First-principles data

Sr2ZrTiO6 (space group P4/mcc)
functional: rigid-ion Morse (force field)
bulk modulus: 162 GPa

As2 Ga3 In3 N4 (space group Cm), +1% biaxial strain in the (001) plane
functional: PET-OMat-S (machine-learned potential)
energy relative to the unstrained cell: 1.065 meV/atom
mean in-plane stress, positive in tension: 0.994 GPa